Task: estimate the r²SCAN molecular dynamics result for one impact of a neutral 5 eV H atom on pristine Si0.5Ge0.5(100) in the p(2×2) asymmetric-dimer configuration (incident along the normal, aimed at a point 0.1 Å from the highest Si atom, on a line that passes 0.10 Å from Si 0.9 Å below the top and 1.97 Å from Ge 3.1 Å below the top, slab at 0 K) (remark: one trajectory, not a mean).
Answer: greatest depth of the H (below the host's highest atom, negative above it) -0.02 Å, closest approach of the projectile to any Ge atom 2.35 Å, closest approach of the projectile to any Si atom 0.95 Å, greatest recoil energy of any of the slab's Si atoms 0.59 eV and greatest recoil energy of any of the slab's Ge atoms 0.04 eV

Q: What does r²SCAN molecular dynamics give for one impact of a neutral 5 eV H atom on a-SiO2 with surface Si–CH3 groups (4.1 nm⁻²) (0° incidence, aim 0.1 Å from the highest Si atom, line of flight 1.28 Å from H at +1.7 Å and 1.40 Å from C at +0.8 Å relative to the top, T_slab = 0 K) (remark: one trajectory, not a mean; a learned potential made the glass)?
A: The greatest depth of the H (below the host's highest atom, negative above it) is -0.66 Å, the closest approach of the projectile to any C atom is 1.61 Å, the closest approach of the projectile to any H atom is 1.33 Å, the closest approach of the projectile to any O atom is 1.46 Å, the closest approach of the projectile to any Si atom is 1.17 Å and the greatest recoil energy of any of the slab's O atoms is 0.11 eV.